Computed values

[linear response in LDA] TmRu2 (P63/mmc): maximum Stoner factor = 0.58